EuPdGe3 in I4mm, (100) surface, 6.6 Å film by HSE06 -> work function Φ 4.05 eV